First-principles data

sub-surface interstitial N below Ni(111) in its ferromagnetic state (the most weakly bound atom of an adsorbed layer of 4.2 N atoms/nm² (2 per cell), with the others left on the surface, most stable site 2.15 to 4.3 Å deep) was studied in r²SCAN+rVV10 on rescaled rev-vdW-DF2 geometries (remark: the same calculation in rev-vdW-DF2 missed its lab check on pure metals), where its energy relative to N on the surface equals 0.93 eV. Within BEEF-vdW on rescaled rev-vdW-DF2 geometries, subsurface interstitial N under the Co/Si-terminated CoSi(100) surface (the most weakly bound atom of an adsorbed layer of 10.3 N atoms/nm² (8 per cell), with the others left on the surface, most stable site up to 2.15 Å deep) (remark: the same calculation in rev-vdW-DF2 missed its lab check on pure metals; metastable, as a structure with a displaced host atom lies lower; reference state: metastable, as a structure with another adatom moved lies over 1 eV lower) is found to have an energy relative to N on the surface of -0.35 eV. N absorbed interstitially below the stepped Rh(211) surface (the most weakly bound atom of an adsorbed layer of 9.9 N atoms/nm² (7 per cell), with the others left on the surface, most stable site up to 2.15 Å deep) was studied in BEEF-vdW on rescaled rev-vdW-DF2 geometries (remark: the same calculation in rev-vdW-DF2 missed its lab check on pure metals; a whole plane shifted sideways, so it may depend on the slab's size; reference state: metastable, as a structure with two adatoms bonded lies lower), where its energy relative to N on the surface equals 0.12 eV. Within rev-vdW-DF2, N at a subsurface interstitial site of Si-terminated tetragonal WSi₂(112) (the most weakly bound atom of an adsorbed layer of 4.8 N atoms/nm² (4 per cell), with the others left on the surface, most stable site up to 2.15 Å deep) (remark: this method missed its lab check on pure metals) is found to have an energy relative to N on the surface of 1.67 eV.